Calculated properties

monoclinic Y<sub>4</sub>Al<sub>6</sub>O<sub>15</sub> (C2/c); DFT-r2SCAN; density 4.09 g/cm³; energy above competing phases 172 meV/atom; cohesive energy 6.64 eV/atom
Ibam Ba2ZnBi2(010) on I-42d CuAlSe2(101); r2SCAN+rVV10 with HSE06 band edges; valence offset (film less substrate) 1.73 eV; conduction offset (film less substrate) -0.543 eV
film of TiN(100) on MoSi<sub>2</sub>(101), fit 4; r2SCAN+rVV10; work of separation 1.71 J/m²; shortest distance across 1.95 Å; contact potential -2.29 eV
film of Ba<sub>3</sub>SnO(100) on Sb<sub>2</sub>Se<sub>3</sub>(100); r2SCAN+rVV10 (remark: this method failed a lab check: work of separation); work of separation 1.52 J/m²
P4/nmm BiOF(001) on R-3 BaSnF6(10-10); r2SCAN+rVV10; work of separation 0.374 J/m²; shortest distance across 2.50 Å; interface dipole -0.297 eV
P63/mmc Mg(10-10) on Pbca HfO2(011), fit 4; r2SCAN+rVV10 with HSE06 band edges (remark: this method failed a lab check: a barrier's change between two metals on one substrate); electron barrier 1.03 eV; hole barrier 4.98 eV
Im-3m Ta(110) on Pna21 BiInO3(100); r2SCAN+rVV10 (remark: this method failed a lab check: work of separation); work of separation 3.94 J/m²
Cd/Ga<sub>2</sub>AsP(001) interface; DFT-r2SCAN; interface energy 0.667 J/m²
PtSe2 on Mo0.25W0.75S2; r2SCAN+rVV10 with HSE06 band edges; electron barrier from the lower sheet into the upper -0.227 eV
Ca<sub>3</sub>PN(100) contacted by TiAl(101), fit 3; r2SCAN+rVV10 with HSE06 band edges (remark: this method failed a lab check: a barrier's change between two metals on one substrate); electron barrier 0.900 eV; hole barrier 0.718 eV
monolayer SnSb<sub>2</sub>Te<sub>4</sub> stacked on monolayer SnSe<sub>2</sub>; r2SCAN+rVV10 (remark: unreliable, as it has next to no gap); binding energy 14.0 meV/Å²; spacing 3.51 Å; interface dipole -0.189 eV
film of Sc<sub>2</sub>S<sub>3</sub>(001) on Dy<sub>2</sub>O<sub>3</sub>(110); r2SCAN+rVV10; work of separation 1.28 J/m²; shortest distance across 1.98 Å; interface dipole 1.77 eV
tetragonal ZrVGe (I4/mmm); DFT-r2SCAN; strain at the best match to diamond(001) that keeps its symmetry 5.3 %; smallest cell that fits diamond(001) within 2% 57 Å²; strain at the best simple match to diamond(001) that keeps its symmetry 5.3 %; strain at the best simple match to diamond(001) 5.3 %
Hf<sub>3</sub>Ca/amorphous Al<sub>2</sub>O<sub>3</sub>; r2SCAN with HSE06 band edges (remark: a learned potential made the glass; doubtful); hole barrier 5.06 eV
R-3 ZnGeO3(0001) on P-3m1 Ge2Sb2Te5(0001); r2SCAN+rVV10; work of separation 0.469 J/m²; shortest distance across 2.88 Å; interface dipole 0.695 eV
film of V<sub>3</sub>Sn(100) on HfRu(100); r2SCAN+rVV10; work of separation 4.62 J/m²; shortest distance across 2.46 Å; contact potential -0.148 eV
film of Ti<sub>3</sub>Al(10-10) on KCl(100); r2SCAN+rVV10 (remark: this method failed a lab check: work of separation); work of separation 0.811 J/m²
Fddd SrN6(011) on Fddd InOF(101); r2SCAN+rVV10; work of separation 0.890 J/m²; shortest distance across 2.28 Å; interface dipole -0.175 eV
film of NbSe<sub>2</sub>(0001) on rhombohedral MoS<sub>2</sub>(0001); r2SCAN+rVV10; shortest distance across 3.40 Å; interface dipole 0.414 eV
monolayer MgCl<sub>2</sub> stacked on monolayer Mo<sub>x</sub>W<sub>1−x</sub>Se<sub>2</sub> (x = 0.75); r2SCAN+rVV10; binding energy 11.9 meV/Å²; spacing 3.54 Å; interface dipole -0.0962 eV
BN on BiClTe; r2SCAN+rVV10; binding energy 13.2 meV/Å²; spacing 3.62 Å; interface dipole -0.161 eV
NbC(100) contact to single-layer HfS<sub>2</sub>; r2SCAN+rVV10; unrelaxed work of separation 0.935 J/m²; spacing 2.77 Å; work function of the contact 3.71 eV; change of vacuum level on adding the sheet 1.32 eV
film of LiOH(001) on LiZnN(100); r2SCAN+rVV10; work of separation 1.66 J/m²; shortest distance across 1.02 Å; interface dipole -2.29 eV
Hf<sub>3</sub>Si/amorphous HfSiO<sub>4</sub>; DFT-r2SCAN (remark: a learned potential made the glass); work function of the parted electrode 3.44 eV; unrelaxed work of separation 2.50 J/m²